First-principles data

C18H28FeN14O2Se2 (space group P-1); r2SCAN+rVV10 (remark: without LO-TO splitting); highest-frequency Γ mode without LO–TO splitting: 3642 1/cm
Ca5Te3O14 (space group Cmce); DFT-r2SCAN; ν of the strongest IR band: 334 1/cm; integrated intensity of the strongest infrared absorption band: 1515 km/mol; sum of IR intensities: 15642 km/mol; highest polar LO phonon frequency: 806 1/cm